Relaxed structures from a DFT study of Au on B's site at the B core of the 90° Shockley partial in BAs (F-43m)

They can include metastable forms and reference structures, such as a clean host or a free molecule. Learned potentials proposed many of the starting structures, and made any amorphous part.

The defect in the dipole's cell (As288AuB287), relaxed in r2SCAN:
576
Lattice="16.5858 -16.6472 0.0114 18.557 16.6472 -0.0169 0 0 13.5337" pbc="T T T"
As 17.329 -14.205 0.017
B 19.242 -13.494 0.019
As 13.286 -11.445 0.014
As 19.155 -11.424 0.014
B 15.238 -10.738 0.016
B 21.074 -10.709 0.009
As 9.279 -8.685 0.013
As 15.203 -8.656 0.013
As 21.043 -8.653 0.008
B 17.161 -7.966 0.013
As 17.179 -5.889 0.015
As 22.986 -5.918 0.007
B 24.929 -5.264 0.024
B 7.252 -5.184 0.007
B 13.261 -5.173 0.008
B 19.142 -5.202 0.013
As 24.958 -3.218 0.027
As 7.183 -3.095 0.009
As 13.339 -3.083 0.01
As 19.224 -3.128 0.015
B 3.213 -2.433 0.017
B 15.353 -2.412 0.012
B 21.19 -2.444 0.008
As 15.565 -0.337 0.023
B 0.987 0.356 0.022
B 17.552 0.352 0.008
As 17.794 2.424 0.015
As 29.996 2.371 0.012
As 6.511 2.492 0.016
B 25.815 2.995 0.021
B 19.783 3.117 0.011
B 31.936 3.126 0.006
B 14.017 3.186 0.026
As 25.844 5.119 0.008
As 14.087 5.238 0.019
As 19.89 5.192 0.01
B 27.836 5.837 0
B 16.028 5.909 0.013
B 21.872 5.872 0.01
B 10.261 5.962 0.002
As 10.256 7.992 0.002
As 16.056 7.969 0.009
As 21.904 7.957 0.006
B 12.196 8.648 0.018
B 23.873 8.647 0.008
B 17.997 8.662 0.004
As 12.183 10.686 0.028
As 17.975 10.733 0
As 23.854 10.742 0.001
B 14.105 11.382 -0.005
B 19.913 11.431 -0.002
As 19.834 13.507 -0.004
B 15.939 14.182 -0.009
B 26.893 -2.59 0.086
As 2.988 -0.341 0.054
As 8.691 -0.349 0.054
B 6.741 0.395 0.104
As 12.084 2.57 0.057
As 27.135 -0.59 0.33
B 11.601 0.591 0.347
B 9.995 0.602 1.17
As 29.457 -0.54 1.549
As 10.323 -3.042 1.625
As 9.341 2.569 1.588
As 14.407 -14.216 1.706
B 16.333 -13.501 1.708
As 16.237 -11.429 1.705
As 22.041 -11.392 1.696
B 12.255 -10.787 1.703
B 18.173 -10.73 1.704
As 12.236 -8.676 1.698
As 18.138 -8.659 1.703
As 23.931 -8.636 1.69
B 8.289 -7.972 1.707
B 14.211 -7.97 1.705
B 20.079 -7.964 1.701
B 25.876 -7.995 1.704
As 25.873 -5.97 1.708
As 14.229 -5.875 1.706
As 20.095 -5.899 1.703
As 8.291 -5.848 1.696
B 27.803 -5.312 1.749
B 16.212 -5.194 1.707
B 22.043 -5.219 1.701
B 10.287 -5.147 1.664
As 22.108 -3.152 1.701
As 4.232 -3.11 1.715
As 16.294 -3.114 1.712
B 29.695 -2.566 1.69
B 24.059 -2.492 1.713
B 6.182 -2.369 1.728
B 12.395 -2.357 1.693
B 18.281 -2.426 1.706
As 18.466 -0.351 1.705
As 24.202 -0.407 1.681
B 20.453 0.34 1.685
B 33.231 0.346 1.68
B 14.707 0.367 1.736
As 14.914 2.444 1.716
As 20.737 2.409 1.7
As 3.638 2.458 1.704
B 28.869 2.974 1.698
B 16.872 3.129 1.711
B 22.773 3.076 1.698
B 5.519 3.199 1.687
B 11.195 3.326 1.713
As 28.826 5.112 1.691
As 16.971 5.201 1.705
As 22.855 5.164 1.7
As 11.215 5.327 1.71
B 24.858 5.825 1.711
B 13.152 5.946 1.708
B 18.931 5.892 1.702
B 7.36 5.986 1.665
As 24.876 7.946 1.699
As 13.164 7.981 1.709
As 18.966 7.967 1.698
B 15.094 8.663 1.7
B 20.924 8.66 1.696
As 15.073 10.717 1.696
As 20.906 10.742 1.693
B 16.993 11.422 1.691
B 22.859 11.451 1.692
As 16.916 13.489 1.683
B 18.827 14.2 1.685
As 18.614 16.292 1.688
As 27.795 -3.284 1.779
As 12.747 -0.281 1.786
B 3.932 0.379 1.767
As 26.731 2.301 1.759
As 5.974 -0.269 1.868
B 26.166 0.275 1.889
As 9.905 -0.23 3.121
B 9.42 -2.298 3.304
As 32.277 -0.381 3.341
B 30.25 0.304 3.31
B 8.348 3.297 3.28
As 8.332 5.316 3.332
As 17.328 -14.203 3.4
B 19.238 -13.487 3.401
As 13.281 -11.453 3.393
As 19.149 -11.422 3.397
B 15.235 -10.744 3.395
B 21.069 -10.717 3.392
As 9.28 -8.691 3.395
As 15.203 -8.662 3.395
As 21.037 -8.661 3.393
B 11.252 -7.966 3.389
B 17.161 -7.969 3.395
B 22.967 -7.974 3.387
As 11.263 -5.852 3.376
As 17.181 -5.893 3.396
As 22.971 -5.937 3.393
B 24.912 -5.313 3.394
B 13.255 -5.165 3.402
B 19.142 -5.203 3.395
B 7.308 -5.113 3.393
As 24.925 -3.295 3.396
As 30.635 -3.202 3.399
As 13.319 -3.069 3.414
As 19.222 -3.131 3.395
As 7.296 -2.971 3.386
B 3.184 -2.434 3.395
B 15.347 -2.408 3.412
B 21.185 -2.447 3.392
As 21.342 -0.371 3.381
As 2.945 -0.342 3.408
As 15.568 -0.334 3.45
B 23.296 0.298 3.356
B 0.978 0.357 3.388
B 17.565 0.353 3.421
As 17.805 2.426 3.402
As 23.711 2.358 3.415
As 29.967 2.377 3.371
As 12.047 2.492 3.394
As 6.47 2.566 3.391
B 19.793 3.117 3.395
B 31.925 3.115 3.373
B 13.993 3.15 3.404
As 25.842 5.119 3.427
As 14.073 5.215 3.397
As 19.896 5.195 3.392
B 27.838 5.83 3.391
B 16.02 5.895 3.395
B 21.88 5.878 3.39
B 10.253 5.982 3.389
As 10.253 8.004 3.395
As 16.05 7.959 3.39
As 21.914 7.969 3.386
B 12.197 8.646 3.402
B 17.991 8.656 3.388
B 23.89 8.669 3.386
As 12.188 10.677 3.416
As 17.969 10.727 3.383
As 23.885 10.781 3.379
B 14.101 11.39 3.393
B 19.904 11.426 3.381
As 19.819 13.5 3.376
B 15.934 14.183 3.371
B 26.823 -2.595 3.488
B 11.84 0.405 3.479
B 25.812 2.999 3.465
B 6.92 0.568 3.663
As 26.515 -0.591 3.761
B 8.559 0.558 4.399
As 24.233 -0.561 4.936
As 9.191 2.526 4.945
As 10.3 -3.016 5.047
As 29.482 -0.411 5.047
B 33.209 0.344 5.045
B 7.369 5.962 5.044
As 14.39 -14.219 5.086
B 16.322 -13.505 5.089
As 16.23 -11.432 5.089
As 22.036 -11.383 5.091
B 12.282 -10.758 5.086
B 18.166 -10.732 5.088
As 12.255 -8.666 5.079
As 18.132 -8.662 5.089
As 23.936 -8.646 5.075
B 8.289 -7.975 5.087
B 14.222 -7.964 5.086
B 20.072 -7.968 5.085
B 25.873 -7.98 5.094
As 25.872 -5.951 5.099
As 8.29 -5.853 5.08
As 14.241 -5.877 5.087
As 20.086 -5.909 5.087
B 27.808 -5.303 5.117
B 16.221 -5.195 5.09
B 22.03 -5.239 5.085
B 10.278 -5.137 5.068
As 27.795 -3.272 5.144
As 22.083 -3.189 5.085
As 4.214 -3.125 5.075
As 16.31 -3.118 5.094
B 24.025 -2.575 5.077
B 29.659 -2.504 5.081
B 6.149 -2.371 5.068
B 18.297 -2.426 5.091
B 12.352 -2.349 5.128
As 18.498 -0.352 5.103
As 5.785 -0.283 5.133
B 20.475 0.344 5.085
B 3.83 0.375 5.102
As 26.983 2.34 5.148
As 14.903 2.444 5.101
As 20.734 2.415 5.09
As 3.631 2.464 5.081
B 16.87 3.125 5.092
B 22.752 3.093 5.088
B 28.953 3.079 5.089
B 5.516 3.219 5.083
B 11.133 3.188 5.069
As 11.179 5.246 5.071
As 16.969 5.199 5.087
As 22.849 5.176 5.085
As 28.878 5.166 5.079
B 13.126 5.906 5.086
B 18.932 5.888 5.084
B 24.847 5.851 5.095
As 13.149 7.954 5.088
As 18.965 7.963 5.08
As 24.872 7.958 5.081
B 15.086 8.642 5.08
B 20.923 8.654 5.078
As 15.07 10.697 5.076
As 20.901 10.735 5.071
B 16.989 11.417 5.073
B 22.852 11.439 5.069
As 16.914 13.489 5.066
B 18.825 14.199 5.066
As 18.606 16.291 5.051
As 12.558 -0.26 5.246
B 14.612 0.373 5.155
B 27.523 0.297 5.277
As 8.649 -0.279 6.362
As 11.276 -5.871 6.748
B 9.124 -2.344 6.654
As 21.435 -0.378 6.742
As 32.343 -0.376 6.749
B 23.484 0.301 6.719
B 30.397 0.297 6.727
B 8.346 3.256 6.675
As 8.324 5.286 6.728
As 17.322 -14.204 6.782
B 19.234 -13.49 6.781
As 13.286 -11.447 6.782
As 19.15 -11.42 6.78
B 15.237 -10.739 6.784
B 21.067 -10.697 6.775
As 9.282 -8.687 6.779
As 15.204 -8.657 6.782
As 21.04 -8.645 6.777
B 11.258 -7.975 6.766
B 17.162 -7.965 6.783
B 22.978 -7.963 6.769
As 17.182 -5.889 6.785
As 22.988 -5.914 6.778
B 24.932 -5.257 6.79
B 7.251 -5.183 6.767
B 13.266 -5.18 6.778
B 19.145 -5.202 6.782
As 24.966 -3.207 6.798
As 30.637 -3.219 6.759
As 7.178 -3.094 6.751
As 13.351 -3.092 6.782
As 19.229 -3.128 6.785
B 3.197 -2.435 6.776
B 15.364 -2.414 6.785
B 21.201 -2.448 6.777
As 2.94 -0.344 6.793
As 15.592 -0.339 6.803
B 0.96 0.354 6.778
B 6.72 0.404 6.798
B 17.573 0.352 6.787
As 17.802 2.425 6.785
As 23.755 2.368 6.75
As 29.993 2.369 6.78
As 6.487 2.495 6.76
As 12.085 2.568 6.789
B 25.826 3.01 6.792
B 19.79 3.116 6.782
B 31.935 3.124 6.774
B 14.017 3.188 6.78
As 25.849 5.127 6.776
As 14.084 5.236 6.78
As 19.893 5.191 6.778
B 27.84 5.838 6.768
B 16.026 5.909 6.777
B 21.875 5.871 6.778
B 10.25 5.953 6.759
As 10.251 7.984 6.765
As 16.054 7.967 6.774
As 21.904 7.956 6.772
B 12.193 8.638 6.78
B 23.873 8.646 6.773
B 17.994 8.661 6.77
As 12.183 10.674 6.791
As 17.971 10.73 6.766
As 23.853 10.741 6.763
B 14.102 11.378 6.761
B 19.907 11.428 6.764
As 19.824 13.503 6.759
B 15.937 14.18 6.756
B 26.908 -2.584 6.857
B 11.655 0.577 7.002
As 27.202 -0.583 7.11
B 9.998 0.558 7.607
As 10.305 -3.044 8.34
As 29.472 -0.55 8.339
As 9.348 2.528 8.294
B 10.28 -5.157 8.41
B 12.389 -2.352 8.45
B 33.23 0.345 8.449
B 5.511 3.21 8.434
B 7.366 5.961 8.421
As 14.407 -14.216 8.474
B 16.333 -13.501 8.476
As 16.237 -11.429 8.474
As 22.037 -11.388 8.454
B 12.256 -10.786 8.473
B 18.173 -10.73 8.473
As 12.237 -8.675 8.467
As 18.139 -8.658 8.473
As 23.936 -8.651 8.457
B 8.289 -7.975 8.471
B 14.212 -7.97 8.475
B 20.081 -7.961 8.472
B 25.875 -7.998 8.468
As 25.872 -5.969 8.477
As 8.286 -5.854 8.454
As 14.231 -5.875 8.478
As 20.099 -5.896 8.474
B 27.807 -5.326 8.507
B 16.214 -5.193 8.478
B 22.048 -5.215 8.471
As 27.807 -3.305 8.544
As 4.219 -3.126 8.471
As 16.299 -3.113 8.484
As 22.121 -3.147 8.474
B 29.701 -2.576 8.46
B 24.074 -2.485 8.486
B 6.168 -2.394 8.466
B 18.29 -2.426 8.477
As 18.493 -0.353 8.474
As 24.255 -0.403 8.471
As 5.891 -0.312 8.496
As 12.738 -0.27 8.518
B 20.498 0.339 8.456
B 3.881 0.369 8.479
B 14.706 0.377 8.5
As 26.744 2.31 8.526
As 20.75 2.408 8.467
As 3.632 2.456 8.46
As 14.909 2.45 8.477
B 28.871 2.977 8.467
B 16.87 3.13 8.476
B 22.786 3.07 8.468
B 11.19 3.309 8.451
As 28.829 5.114 8.46
As 16.969 5.201 8.469
As 22.86 5.161 8.466
As 11.208 5.314 8.463
B 24.86 5.826 8.479
B 13.147 5.94 8.469
B 18.93 5.891 8.467
As 24.875 7.945 8.465
As 13.16 7.976 8.473
As 18.964 7.965 8.463
B 15.091 8.66 8.466
B 20.921 8.656 8.461
As 15.07 10.714 8.462
As 20.9 10.737 8.457
B 16.991 11.42 8.458
B 22.852 11.44 8.455
As 16.914 13.487 8.45
B 18.825 14.199 8.452
As 18.611 16.29 8.455
B 26.222 0.282 8.652
As 9.909 -0.301 9.51
B 9.38 -2.339 10.036
B 8.383 3.224 10.046
As 11.255 -5.838 10.139
As 7.281 -2.991 10.134
As 32.289 -0.38 10.115
B 30.269 0.306 10.089
As 29.97 2.378 10.141
As 6.46 2.547 10.123
As 12.033 2.508 10.146
B 31.926 3.116 10.142
As 8.338 5.28 10.095
As 17.969 10.727 10.15
As 23.878 10.773 10.143
B 19.905 11.424 10.148
As 19.822 13.499 10.143
B 15.938 14.183 10.141
As 17.331 -14.205 10.167
B 19.242 -13.492 10.167
As 13.283 -11.451 10.163
As 19.154 -11.425 10.164
B 15.237 -10.743 10.164
B 21.075 -10.722 10.16
As 9.279 -8.688 10.162
As 15.204 -8.661 10.164
As 21.042 -8.664 10.162
B 11.248 -7.958 10.155
B 17.162 -7.968 10.164
B 22.973 -7.978 10.151
As 17.183 -5.892 10.165
As 22.977 -5.935 10.161
B 24.915 -5.299 10.163
B 13.249 -5.157 10.167
B 19.145 -5.201 10.164
B 7.299 -5.125 10.151
As 24.94 -3.273 10.173
As 30.639 -3.205 10.17
As 13.305 -3.059 10.179
As 19.231 -3.128 10.165
B 26.853 -2.602 10.236
B 3.192 -2.441 10.16
B 15.338 -2.404 10.177
B 21.196 -2.441 10.164
As 21.38 -0.368 10.16
As 2.959 -0.347 10.167
As 15.549 -0.33 10.216
B 23.342 0.293 10.163
B 0.987 0.355 10.154
B 11.761 0.431 10.19
B 17.562 0.354 10.184
B 6.627 0.518 10.184
As 17.801 2.426 10.167
As 23.722 2.355 10.189
B 25.815 3 10.232
B 19.792 3.115 10.159
B 13.985 3.153 10.165
As 25.844 5.119 10.194
As 14.071 5.22 10.161
As 19.895 5.193 10.157
B 27.839 5.833 10.159
B 16.019 5.896 10.159
B 21.88 5.874 10.155
B 10.258 5.966 10.151
As 10.251 7.995 10.158
As 16.049 7.96 10.156
As 21.912 7.965 10.151
B 12.197 8.64 10.169
B 17.991 8.656 10.154
B 23.887 8.663 10.152
As 12.187 10.673 10.182
B 14.102 11.387 10.161
As 26.635 -0.598 10.453
Au 8.487 0.327 11.266
As 12.251 -8.659 11.846
As 23.94 -8.652 11.838
As 8.284 -5.848 11.846
B 10.266 -5.12 11.833
As 4.219 -3.134 11.846
As 10.28 -2.989 11.822
B 6.166 -2.398 11.837
As 24.274 -0.524 11.795
As 29.494 -0.408 11.821
B 20.468 0.345 11.848
B 33.227 0.344 11.818
As 3.639 2.461 11.85
As 9.278 2.675 11.801
As 28.877 5.166 11.846
As 11.21 5.283 11.846
B 7.379 5.949 11.81
B 18.929 5.887 11.849
As 18.964 7.962 11.846
As 24.87 7.957 11.849
B 15.094 8.651 11.848
B 20.922 8.652 11.844
As 15.075 10.702 11.844
As 20.901 10.733 11.839
B 16.994 11.421 11.841
B 22.853 11.433 11.837
As 16.921 13.492 11.835
B 18.834 14.2 11.836
As 18.628 16.292 11.826
As 14.394 -14.219 11.854
B 16.326 -13.507 11.858
As 16.233 -11.433 11.857
As 22.048 -11.399 11.856
B 12.279 -10.753 11.854
B 18.17 -10.735 11.856
As 18.135 -8.664 11.855
B 8.286 -7.973 11.853
B 14.219 -7.96 11.852
B 20.075 -7.971 11.852
B 25.876 -7.984 11.859
As 25.872 -5.951 11.865
As 14.236 -5.872 11.852
As 20.09 -5.909 11.855
B 27.809 -5.301 11.885
B 16.218 -5.192 11.855
B 22.032 -5.233 11.851
As 27.799 -3.27 11.908
As 22.096 -3.18 11.855
As 16.304 -3.115 11.857
B 24.031 -2.544 11.853
B 29.663 -2.502 11.851
B 18.292 -2.425 11.855
B 12.325 -2.337 11.89
As 18.492 -0.35 11.863
As 5.814 -0.318 11.904
B 3.837 0.379 11.872
B 14.557 0.38 11.914
As 26.984 2.332 11.911
As 14.885 2.446 11.867
As 20.731 2.415 11.855
B 16.86 3.124 11.856
B 22.749 3.094 11.855
B 28.951 3.079 11.856
B 5.536 3.192 11.852
B 11.194 3.24 11.858
As 16.965 5.199 11.853
As 22.847 5.175 11.852
B 24.845 5.849 11.862
B 13.147 5.929 11.857
As 13.159 7.97 11.858
As 12.452 -0.246 12.01
B 27.541 0.295 12.026
B 11.253 -7.967 13.533
B 22.977 -7.965 13.532
As 11.269 -5.857 13.518
As 30.639 -3.216 13.528
B 9.148 -2.38 13.51
As 21.392 -0.37 13.526
As 32.35 -0.375 13.516
B 23.392 0.296 13.493
B 30.41 0.301 13.492
As 23.73 2.359 13.522
B 8.361 3.293 13.492
As 8.327 5.315 13.516
